First-principles data

compound  system  functional  remark  result
clean Ge(001)-(2×1) apart from the reaction site  reaction H* + H* → H2(g) (recombinative desorption) at neighbouring atoms of two dimers in one row (Ge-H and Si-H), 2.56 nm² surface cell  r2SCAN+rVV10  -  zero-point energy correction to the activation energy -0.11 eV; zero-point vibrational energy (ZPVE) correction to the reaction energy for forming the separated products -0.14 eV
α-cristobalite SiO2(101) with 4.9 × 10¹⁴ NH2 groups per cm²  reaction N-H* + HfCl4 → N-HfCl3* + HCl (first ligand exchange), 1.63 nm² surface cell  r2SCAN+rVV10  the surface is metastable, as it has a lower form  zero-point energy correction to the activation energy from the adsorbed state -0.16 eV; ZPE contribution to the saddle-point energy relative to the separated reactants -0.09 eV; ΔZPE_ads before reaction 0.06 eV; ZPE(separated products) − ZPE(separated reactants) -0.11 eV
H-terminated Si(001)-(2×1)  reaction H* + H* → H2(g) (recombinative desorption) at facing atoms of two dimer rows (Si-H and Si-H), 2.36 nm² surface cell  r2SCAN+rVV10  -  zero-point energy correction to the activation energy -0.17 eV; zero-point vibrational energy (ZPVE) correction to the reaction energy for forming the separated products -0.15 eV